Computed values

r²SCAN predicts that orthorhombic Sn2Sc5Ge2 in Cmce, no. 64 has a resistivity times mean free path along worst axis of 57.8 ×10⁻¹⁶ Ω m².

r²SCAN gives tetragonal AgMnSc2 in P4/mmm, no. 123 a resistivity times mean free path along worst axis of 11.8 ×10⁻¹⁶ Ω m² and a spin polarisation of current of 47 %.

r²SCAN+rVV10 predicts that monoclinic PuPa2Sr3As6 in C2/m, no. 12 has a resistivity times mean free path along worst axis of 116 ×10⁻¹⁶ Ω m² and a spin polarisation of current of 65 %.

r²SCAN gives Ba2MgAu4Al3 in P-4m2 a resistivity times mean free path along worst axis of 22.7 ×10⁻¹⁶ Ω m².

r²SCAN predicts that tetragonal CuPt9Rh2 in P4/mmm, no. 123 has a resistivity times mean free path along worst axis of 11.2 ×10⁻¹⁶ Ω m².

r²SCAN gives hexagonal In3Au2PtY3 in P-62m, no. 189 a resistivity times mean free path along worst axis of 40.1 ×10⁻¹⁶ Ω m².

r²SCAN predicts that triclinic GaSr in P-1, no. 2 has a resistivity times mean free path along worst axis of 41.3 ×10⁻¹⁶ Ω m².

r²SCAN predicts that tetragonal Ga9InY2 in P4/mmm, no. 123 has a resistivity times mean free path along worst axis of 14.7 ×10⁻¹⁶ Ω m².